DFT results

With HSE06, we obtain for NaBiCuTaO₆ (space group No. 146) a cell volume per atom of 12.0 Å3/atom.